Calculated properties

With LDA, we obtain for HfZrTaNb5S12 (P1) (remark: doubtful: it includes the strain energy of another functional's geometry) a mixing energy relative to Zr₂TaNb₅S₁₂ and Hf₂TaNb₅S₁₂ in the P1 structure of 0.221 meV atom⁻¹.